Relaxed structures from a DFT study of interstitial Ga near the interface of amorphous Al2O3 on amorphous InGaZn4O7

They can include metastable forms and reference structures, such as a clean host or a free molecule. Learned potentials proposed many of the starting structures, and made any amorphous part.

A periodic cell (Al104Ga23In22O310Zn88, charge +2, net moment 1 μB), relaxed in HSE06:
547
Lattice="11 11 0 -11 11 0 0 0 25.5228" pbc="T T T"
Zn 3.579 4.383 0.044
Al -7.373 12.359 0.03
Al 3.627 12.353 0.015
Zn 3.588 15.404 0.037
Zn 0.563 1.354 0.184
O -2.433 7.756 0.167
Zn 0.565 12.352 0.163
O -5.474 14.885 0.166
O 5.531 14.891 0.157
O -2.419 18.79 0.172
Al -0.303 4.59 0.322
Zn 2.26 6.957 0.338
Al -0.303 15.611 0.334
Zn 2.259 17.975 0.338
Zn -0.476 7.898 0.432
Zn -5.901 8.64 0.359
Zn 5.102 8.647 0.365
Zn -0.464 18.934 0.419
Ga -4.349 11.496 0.492
Ga 6.651 11.513 0.498
In -3.419 5.824 0.643
O -3.994 9.726 0.566
O 7.015 9.747 0.569
In -3.408 16.846 0.665
O -7.79 8.849 0.759
O 3.21 8.84 0.765
O 3.004 5.611 1.423
O -4.978 7.199 1.407
O 6.02 7.215 1.418
Zn -2.376 13.303 1.399
Zn 8.628 13.304 1.412
O 3.008 16.624 1.419
O -7.038 12.876 1.688
O 3.972 12.856 1.677
O -0.563 1.558 1.822
O -0.558 12.562 1.807
O -3.222 3.989 2.046
O -0.126 4.478 2.105
O 0.87 7.598 2.098
In -3.253 8.444 2.103
In 7.752 8.463 2.104
O -4.12 12.355 2.1
O 6.88 12.364 2.107
O -3.219 14.984 2.051
O -0.121 15.493 2.115
O 0.877 18.611 2.086
In -5.263 14.193 2.254
In 5.733 14.199 2.253
Zn -6.521 6.522 2.371
Zn 4.473 6.522 2.369
O -2.335 17.593 2.549
Zn 1.366 5.7 2.561
O -2.323 6.589 2.552
Zn -8.618 8.897 2.594
Zn 2.373 8.884 2.592
Zn 1.379 16.711 2.563
Zn -0.319 10.897 2.751
Zn 10.697 10.899 2.781
O -1.464 9.347 2.948
O -9.322 10.684 3.033
O 1.675 10.682 3.015
Ga -7.936 11.963 3.032
Ga 3.065 11.961 3.021
O -1.463 20.352 2.96
Zn 0.341 13.799 3.141
Zn 0.335 2.8 3.15
O -6.119 15.871 3.296
O 4.883 15.872 3.302
Zn -0.514 7.678 3.53
Zn -0.506 18.68 3.516
In -2.065 4.823 3.633
O -7.197 7.908 3.612
O 3.791 7.903 3.621
O -4.038 9.564 3.639
O 6.958 9.569 3.646
In -2.056 15.822 3.627
O 2.176 2.437 3.793
O -6.599 11.008 3.834
O 4.394 11.008 3.838
Zn -4.685 11.627 3.845
Zn 6.308 11.635 3.849
O 2.184 13.435 3.786
O -5.452 13.53 4.349
O 1.952 5.454 4.442
Zn -5.705 8.922 4.444
Zn 5.286 8.927 4.434
O 5.548 13.533 4.353
O 1.963 16.45 4.441
In 3.441 3.855 4.601
Ga -2.356 9.985 4.599
Ga 8.645 9.984 4.607
In 3.45 14.849 4.613
O -0.794 3.401 4.678
O -0.786 14.398 4.672
Zn -5.236 5.706 4.839
O 10.276 11.142 4.786
O -0.729 11.152 4.762
Zn -5.242 16.705 4.827
O 0.94 19.378 4.847
O 0.933 8.391 4.872
O -1.043 6.314 5.033
Zn 1.06 10.35 5.034
O -1.04 17.312 5.022
Zn 2.609 7.295 5.079
Zn -9.936 10.332 5.086
Zn 2.623 18.296 5.066
O -3.417 4.998 5.285
O -3.42 16.005 5.268
O -3.334 11.393 5.367
O 7.666 11.399 5.363
O -4.643 7.355 5.569
O 6.342 7.353 5.568
In 0.378 4.827 5.735
Zn 4.225 11.449 5.719
Zn -6.747 11.456 5.717
In 0.387 15.82 5.728
O -2.073 8.626 5.818
O -2.082 19.618 5.825
Ga -2.867 6.845 5.917
Zn -1.597 12.513 5.928
Zn 9.401 12.503 5.946
Ga -2.877 17.839 5.9
O -6.373 15.623 6.067
O 4.637 15.622 6.079
O -5.943 9.714 6.203
O 5.036 9.708 6.201
O -8.604 11.192 6.2
O 2.364 11.176 6.203
In -4.561 14.202 6.162
In 6.437 14.204 6.179
In -0.237 7.949 6.589
In -0.229 18.943 6.564
O 1.768 3.552 6.676
O 1.781 14.552 6.678
O 3.252 18.68 6.844
O 3.224 7.673 6.871
Zn -4.384 10.761 6.909
Zn 6.596 10.771 6.885
Zn 1.481 1.629 6.995
O -5.629 12.431 7.017
O 5.346 12.43 7.011
Zn 1.483 12.632 7.017
O -2.814 13.458 7.128
Zn -5.677 8.099 7.237
Zn 5.277 8.072 7.209
O 8.177 13.434 7.158
O 0.533 6.142 7.431
Zn -8.216 9.552 7.43
Zn 2.752 9.557 7.423
O 0.539 17.147 7.412
O -0.32 1.419 7.607
O -0.325 12.421 7.6
O 0.781 20.373 7.578
O 0.774 9.314 7.691
O -2.338 17.832 7.738
O -2.303 6.86 7.751
Zn 4.637 5.07 7.954
Zn 4.665 16.098 7.964
O -4.781 15.005 8.178
O 6.233 15.016 8.195
Zn 2.309 17.76 8.229
Zn 2.266 6.788 8.277
O 6.737 9.633 8.436
Zn -1.305 2.829 8.549
Ga 1.927 3.791 8.521
O 5.561 6.706 8.544
O -4.26 9.613 8.46
Zn -1.309 13.835 8.54
Ga 1.956 14.797 8.527
O -5.413 6.726 8.552
Zn 0.011 10.79 8.641
Zn -6.781 12.158 8.56
Zn 4.213 12.162 8.563
Zn 0.043 21.78 8.633
Zn -3.709 5.607 8.826
Zn -4.022 13.324 8.764
Zn 6.982 13.35 8.796
Zn -3.717 16.567 8.795
O -7.178 10.279 8.932
O 3.803 10.272 8.926
O -8.469 13.081 8.896
O 2.539 13.082 8.904
Zn -0.758 16.703 8.943
Zn -0.791 5.711 8.953
O 3.078 5.07 9.118
In 8.245 8.427 9.091
In -2.695 8.476 9.145
O 3.106 16.075 9.123
O -2.219 15.454 9.342
O 0.349 3.964 9.411
O -2.242 4.429 9.365
O 0.381 14.982 9.419
O 9.457 10.034 9.639
O -1.543 10.109 9.701
O -5.345 12.418 9.92
O 5.68 12.368 9.923
O 2.405 18.66 9.875
O 2.412 7.582 9.987
Zn 5.667 10.228 10.029
Zn -5.323 10.218 10.093
O -2.469 13.032 10.067
O 8.563 12.989 10.112
O -0.574 7.073 10.313
O -9.885 10.904 10.286
O 1.145 10.936 10.26
O -0.529 18.09 10.282
O -3.47 7.066 10.444
Zn -5.476 7.235 10.417
Zn 5.451 7.171 10.393
O -3.525 18.05 10.457
In -8.162 9.556 10.679
In 2.78 9.559 10.652
Ga 8.478 11.263 10.692
Ga -2.464 11.368 10.828
In -8.857 12.625 10.952
In 2.135 12.641 10.98
Ga -2.599 3.65 11.101
Ga 1.047 7.195 11.133
O 4.755 8.806 11.147
Ga -2.58 14.668 11.086
Ga 1.124 18.191 11.065
Zn 3.347 5.08 11.188
Zn 3.485 16.047 11.221
O -6.238 8.805 11.256
Zn -0.276 20.791 11.306
Zn 0.309 4.284 11.374
Zn -0.267 9.933 11.36
O 7.116 10.325 11.381
O -3.887 10.45 11.401
Ga 5.394 13.399 11.409
Ga -5.615 13.499 11.358
O 6.605 14.8 11.429
O -4.405 14.921 11.352
Zn 0.409 15.367 11.376
O 3.7 14.115 11.525
O -7.332 14.17 11.517
Zn -2.011 17.935 11.707
Zn -2.038 6.929 11.789
O 3.453 11.229 11.833
O -7.508 11.271 11.784
O -1.397 15.908 11.842
O -1.458 4.871 11.896
O -6.052 6.086 11.973
O 1.178 8.793 12.034
O 1.221 19.758 12.02
O 0.63 2.497 12.093
O 1.561 5.646 12.094
O 4.805 6.103 12.121
O 1.73 16.716 12.072
O 9.609 11.185 12.167
O -1.208 11.427 12.152
O 0.747 13.636 12.167
O -1.644 8.688 12.62
O -1.527 19.586 12.67
Zn -4.554 5.224 12.829
Zn -4.463 16.301 12.757
Zn 5.226 8.316 12.87
O -2.539 13.63 12.875
Ga -0.848 1.709 12.955
O -2.435 2.65 13.041
Zn -6.251 7.816 12.985
Zn -3.293 9.599 13.021
Zn 8.004 9.796 13.061
O 5.612 12.563 13.149
O -5.395 12.672 13.13
Ga -0.807 12.964 13.108
Al -6.881 11.514 13.377
Al 4.088 11.473 13.422
O -2.965 17.236 13.613
O -3.026 6.181 13.656
Zn -0.007 8.683 13.66
Zn 0.111 19.547 13.682
Zn -1.279 16.289 13.78
Zn -1.435 5.085 13.861
O 3.024 18.54 13.894
O 2.65 7.325 14.046
Zn -6.68 14.184 14.015
Al 2.057 17.051 14.036
Al 1.453 5.762 14.073
Ga 4.163 6.256 14.117
O -4.653 8.311 14.145
O 6.629 8.537 14.136
Ga -3.871 13.416 14.101
Zn 4.317 14.181 14.094
Zn 1.471 2.561 14.209
O 3.034 4.696 14.235
O -0.043 6.814 14.18
O -7.858 12.674 14.169
Ga 7.143 13.288 14.169
Zn 1.582 13.672 14.15
O 0.258 4.228 14.317
O 4.274 9.847 14.303
O -6.761 10.008 14.345
O 3.183 12.582 14.334
O -4.784 15.086 14.339
O 2.756 15.399 14.252
O 0.28 17.648 14.257
O 0.189 12.258 14.425
O -0.453 14.734 14.406
O 6.209 14.961 14.387
O -0.002 1.293 14.475
O -3.812 10.665 14.608
O 7.245 10.882 14.627
O 1.248 9.669 14.849
O 1.264 20.686 14.801
Al -8.131 8.942 14.946
Al -3.425 7.295 14.995
Al 2.788 8.838 14.958
Al -3.328 18.327 14.968
Al -5.209 9.768 15.271
Al 5.879 9.867 15.289
Al -10.631 11.019 15.575
Al 0.354 11.026 15.573
O -3.202 12.922 15.77
O -1.941 7.868 15.886
O -1.315 10.457 15.94
O 7.938 12.973 15.87
O -1.885 18.77 15.883
O 1.325 5.789 16.03
O 4.353 5.788 16.017
Al -0.235 6.867 15.971
O 9.724 10.393 15.981
Al -2.905 11.212 15.983
Al 8.214 11.258 16.041
O 4.383 16.674 16.017
O 1.9 17.022 16.008
O 1.865 3.207 16.133
Al -0.209 14.764 16.117
Al 5.882 15.722 16.073
Al -4.954 15.773 16.062
Al 0.262 17.715 16.077
Al 0.282 4.259 16.163
Al 3.188 4.346 16.228
O 4.549 14.21 16.179
O -6.269 14.306 16.189
Al 2.983 15.416 16.16
O -4.259 17.451 16.157
O -4.091 6.304 16.279
O 1.511 14.24 16.274
O -1.199 5.415 16.371
O 3.131 8.311 16.6
O -7.798 8.437 16.588
O -5.645 11.191 16.564
O 5.298 11.163 16.56
O -0.779 16.415 16.64
O -4.614 8.902 16.712
O 6.448 8.969 16.715
Al -1.305 9.066 17.02
O -10.037 11.551 17.045
O -3.491 15.221 16.976
Al -1.227 19.942 16.987
O -3.743 4.078 17.101
O 0.264 8.228 17.076
O 0.833 11.553 17.097
Al 4.739 12.753 17.128
O 0.384 19.214 17.062
Al -6.14 12.801 17.168
O -0.275 3.074 17.288
O -1.142 13.907 17.272
Al 3.491 17.491 17.39
Al 1.468 2.123 17.525
Al -2.626 5.389 17.468
Al 3.573 6.561 17.532
Al -3.001 13.558 17.527
Al 1.579 12.995 17.563
Al 7.693 13.436 17.616
Al -2.285 16.341 17.615
O -3.254 11.029 17.733
Al -4.607 7.497 17.846
Al 6.5 7.484 17.784
O 7.697 11.129 17.754
Al 1.961 19.685 17.845
O 3.14 4.815 17.943
Al 1.849 8.628 17.85
O -7.727 12.596 17.897
O 3.078 15.726 17.939
Al -4.921 10.281 17.992
Al 6.092 10.265 18.015
O 3.229 12.493 17.973
O -4.776 13.397 18.206
O 6.025 13.273 18.291
O -6.004 6.588 18.435
O 5.104 6.574 18.45
O -3.137 17.602 18.507
O -3.267 6.62 18.604
O 2.412 18.204 18.622
O 2.429 7.223 18.669
O -1.533 9.469 18.712
O 9.47 9.478 18.651
O 2.182 10.027 18.829
O -8.757 10.064 18.847
O 8.97 12.972 18.799
O 1.083 13.96 18.942
Al -0.661 3.214 19.027
O -1.834 4.61 18.99
O 1.336 2.932 19.118
O 6.04 8.82 19.084
O -5.055 8.864 19.084
O -2.207 12.926 19.107
Al -0.781 14.072 19.148
Al 9.011 11.219 19.214
Al -7.698 11.434 19.216
O -1.764 15.595 19.17
O 5.062 11.085 19.349
O -5.914 11.209 19.308
Al -2.058 11.17 19.277
Al 3.307 11.3 19.276
Al 2.6 4.199 19.532
Al 2.49 15.209 19.488
Al -5.167 14.118 19.75
Al 5.634 14.137 19.767
O -4.578 4.694 20.045
O 1.168 5.325 20.063
Al -2.788 5.623 20.118
Al 5.238 5.947 20.111
Al -5.813 5.961 20.078
Al -1 8.512 20.078
O 3.867 14.115 20.127
O -6.946 14.152 20.109
O -4.481 15.73 20.062
O 1.133 16.304 20.088
O 0.72 19.446 20.133
Al -1.005 19.562 20.062
O 0.727 8.421 20.153
O 10.675 11.296 20.237
Al -2.789 16.656 20.174
O -0.331 11.274 20.279
Al 2.026 17.978 20.336
Al 2.026 6.976 20.362
Al -9.799 10.173 20.416
Al 1.158 10.154 20.439
O -1.646 6.993 20.455
O 7.791 10.962 20.523
O -1.696 18.062 20.462
O 3.609 5.594 20.636
Al -5.984 8.665 20.578
Al 5.075 8.664 20.576
O -3.252 10.819 20.567
O 3.569 16.597 20.64
O 2.436 11.402 20.807
O -8.548 11.455 20.779
O -0.488 3.079 20.888
Al -4.902 11.361 20.856
Al 6.11 11.387 20.888
O 3.344 8.347 20.981
O -7.707 8.354 20.977
O -0.451 14.027 20.977
O -5.158 7.187 21.186
O 5.889 7.18 21.202
O -5.026 13.087 21.172
O 5.834 13.095 21.163
Al 0.607 4.363 21.397
Al 0.582 15.367 21.444
Al -0.237 1.484 21.634
O -1.489 9.19 21.647
O -5.714 10.011 21.65
O -1.498 20.244 21.629
O 5.339 9.999 21.668
Al -0.251 12.427 21.703
Al -6.687 13.653 21.849
Al 4.174 13.656 21.881
O 2.228 3.789 22.028
O -2.614 5.54 21.995
O -2.592 16.577 22.03
O 1.863 6.651 22.144
O 2.201 14.759 22.066
O 1.835 17.653 22.137
Al -1.971 7.291 22.179
Al -2.6 10.489 22.238
Al 8.428 10.56 22.205
Al -1.966 18.333 22.193
O -10.053 10.115 22.342
O 0.93 10.086 22.371
Al 3.309 5.344 22.517
O -1.769 12.127 22.532
O 9.262 12.188 22.518
Al 3.288 16.362 22.515
Al 2.338 11.315 22.603
Al -8.639 11.356 22.561
Al -8.025 8.09 22.746
Al 3.004 8.075 22.752
O -7.017 12.168 22.752
O 3.936 12.153 22.792
O -6.254 15.102 22.822
O 4.703 15.1 22.824
O 1.08 1.662 22.897
O -0.185 4.808 22.942
O -3.361 7.928 23.004
O 7.649 7.945 23.03
O -4.159 11.321 23.005
O 6.854 11.368 22.958
O 1.068 12.623 22.958
O -0.201 15.835 22.973
Al -5.026 7.23 23.077
Al 5.996 7.233 23.101
O 4.237 6.835 23.166
O -6.79 6.851 23.159
Al -2.024 4.588 23.319
O -0.557 7.487 23.257
Al -2.032 15.606 23.35
O -0.55 18.537 23.252
Al -0.388 9.302 23.38
Al -5.927 10.58 23.38
Al 5.073 10.574 23.385
O -3.426 14.399 23.403
O 7.562 14.401 23.389
Al -0.377 20.352 23.363
O 3.264 9.845 23.478
O -7.744 9.873 23.475
Al -3.106 12.672 23.542
Al 7.916 12.691 23.549
Al 0.83 6.359 23.643
Al 0.82 17.385 23.647
Al 1.658 3.288 23.756
Al 1.646 14.292 23.79
O -2.033 9.942 23.897
O 8.968 9.992 23.875
Al -4.937 15.231 24.015
Al 6.047 15.228 23.99
O 2.296 5.102 24.085
O -5.24 8.877 24.075
O 5.766 8.889 24.086
O 2.285 16.116 24.092
O -4.467 5.89 24.203
O 1.948 7.873 24.21
O -4.445 16.892 24.226
O 1.936 18.895 24.21
Al -3.297 8.884 24.548
Al 7.722 8.92 24.55
O -7.975 13.741 24.743
O 3.014 13.753 24.77
Al -8.873 9.594 24.995
Al 2.122 9.568 25
O 0.407 3.173 25.085
O -1.91 4.753 25.1
O 0.302 9.529 25.086
O -5.949 11.417 25.078
O 5.062 11.423 25.068
O 0.393 14.185 25.1
O -1.914 15.765 25.127
O 0.304 20.571 25.071
O -2.986 12.481 25.263
O 8.018 12.49 25.267
O 0.358 6.156 25.411
O 0.348 17.178 25.412
O -8.818 11.336 25.507
O 2.182 11.323 25.478
